Compound; Symmetry; Case; Theory; Remark; Result
ZrFeH2 (zirconium iron hydride); Cmmm, orthorhombic; -; DFT (PBEsol); doubtful; max. atomic spin moment m_s 0.461 Bohr magnetons
Cd3HgSTe3; Imm2; -; revPBE+D3; -; electron band mass 0.07 m_e
CdHgPCl; Pmm2, orthorhombic; -1.2% equibiaxial strain in (010); DFT (PBE); doubtful; harmonic mean of the directional hole effective masses 0.484 m_e
ZnAl2ZrN4; Pm; -; PET-OMat-S (machine-learned potential); -; V/N 12.3 Å³ per atom
Cu-Al compound CuAl3; C2/m, monoclinic; uniaxial ε_[100] = +2.4%, ε_⊥ = 0; EAM (force field); without LO-TO splitting; highest optical phonon frequency at Γ 427 cm^-1
Ca-Cd compound CaCd2; Imma, orthorhombic; -; DFT (PBEsol); -; "average DOS within approximately ±0.2 eV of the Fermi level 0.614 states/eV per atom; melting point 955.3 K"
rock-salt LiCl; -; +2% equibiaxial strain in (001), other strain components zero; r2SCAN meta-GGA; doubtful; lowest optical phonon frequency at Γ (imaginary shown as negative) -208.0 cm^-1
MgCdZnS3 (magnesium cadmium zinc sulfide); P3m1, trigonal; -1.2% equibiaxial strain in (0001); DFT (PBEsol); -; electron band mass 0.17 m_e